rVV10 gives SnZnSe2 (space group P6_3mc, hexagonal) a stiffness matrix element C13 of 12.65 GPa, a stiffness matrix element C33 of 36.08 GPa, a stiffness matrix element C44 of 5.05 GPa and a ν_VRH of 0.320. DFT (PBEsol) gives ordered TiPdGe0.5Si0.5 (space group R3m, rhombohedral) a stiffness matrix element C13 of 100.1 GPa, a stiffness matrix element C33 of 263.2 GPa, a stiffness matrix element C44 of 51.32 GPa, a ν_VRH of 0.331, a longitudinal acoustic velocity (polycrystalline average) of 5.849 km/s and a polycrystalline shear wave velocity of 2.937 km/s. DFT (PBEsol) predicts that In2GaAl3P6 (space group P31m, trigonal) has a stiffness matrix element C13 of 41.32 GPa, a stiffness matrix element C33 of 160.2 GPa, a stiffness matrix element C44 of 32.95 GPa, a ν_VRH of 0.282, an estimated Vickers hardness (empirical correlation) of 6.104 GPa and a longitudinal acoustic velocity (polycrystalline average) of 6.105 km/s. BEEF-vdW gives Ni5Au (space group P4/mmm, tetragonal) a stiffness matrix element C13 of 144.4 GPa, a stiffness matrix element C33 of 180.5 GPa, a stiffness matrix element C44 of 90.31 GPa, a highest spin magnetic moment among all atomic sites of 0.662 Bohr magnetons, a ν_VRH of 0.340 and a longitudinal acoustic velocity (polycrystalline average) of 4.679 km/s. DFT (PBEsol) gives NaInTe2 (space group I-42d, tetragonal) a stiffness matrix element C13 of 19.03 GPa, a stiffness matrix element C33 of 17.30 GPa, a stiffness matrix element C44 of 8.66 GPa, a ν_VRH of 0.382, a longitudinal acoustic velocity (polycrystalline average) of 2.468 km/s and a polycrystalline shear wave velocity of 1.079 km/s. DFT (PBEsol) gives TiRh2Zn (space group P4/mmm, tetragonal) a stiffness matrix element C13 of 146.4 GPa, a stiffness matrix element C33 of 319.2 GPa, a stiffness matrix element C44 of 88.02 GPa, a direction-averaged Drude plasma frequency of 2.349 eV, an in-plane Drude plasma frequency of 2.769 eV and a directionally averaged resistivity–mean free path product of 38.11 10⁻¹⁶ Ω m². DFT (PBEsol) predicts that Be4CdTe5 (space group I-4m2, tetragonal) has a stiffness matrix element C13 of 40.70 GPa, a stiffness matrix element C33 of 91.54 GPa, a stiffness matrix element C44 of 37.60 GPa, a ν_VRH of 0.262, a longitudinal acoustic velocity (polycrystalline average) of 4.256 km/s and a polycrystalline shear wave velocity of 2.416 km/s. DFT (PBEsol) predicts that MgTl2SiSe4 (space group I-42m, tetragonal) has a stiffness matrix element C13 of 18.59 GPa, a stiffness matrix element C33 of 79.91 GPa, a stiffness matrix element C44 of 10.90 GPa, a ν_VRH of 0.316, a longitudinal acoustic velocity (polycrystalline average) of 2.784 km/s and a polycrystalline shear wave velocity of 1.444 km/s. HSE06 hybrid DFT gives WIr2Ni (space group P4/mmm, tetragonal) a stiffness matrix element C13 of 262.8 GPa, a stiffness matrix element C33 of 526.4 GPa, a stiffness matrix element C44 of 155.1 GPa, a ν_VRH of 0.317, a longitudinal acoustic velocity (polycrystalline average) of 5.282 km/s and a polycrystalline shear wave velocity of 2.733 km/s. DFT (PBEsol) predicts that TiSi2C3 (space group P3m1) has a stiffness matrix element C13 of 92.09 GPa, a stiffness matrix element C33 of 422.9 GPa, a stiffness matrix element C44 of 32.22 GPa and a ν_VRH of 0.323. PBEsol+D3 gives Cs2GeCl5Br (space group I4mm, tetragonal) a stiffness matrix element C13 of 15.39 GPa, a stiffness matrix element C33 of 26.96 GPa, a stiffness matrix element C44 of 13.18 GPa, a ν_VRH of 0.283, a longitudinal acoustic velocity (polycrystalline average) of 2.862 km/s and a polycrystalline shear wave velocity of 1.573 km/s. DFT (PBEsol) gives Mg2SiGeAs4 (space group I-4) a stiffness matrix element C13 of 49.97 GPa, a stiffness matrix element C33 of 66.92 GPa, a stiffness matrix element C44 of 38.49 GPa, a ν_VRH of 0.310, a longitudinal acoustic velocity (polycrystalline average) of 4.911 km/s and a polycrystalline shear wave velocity of 2.578 km/s.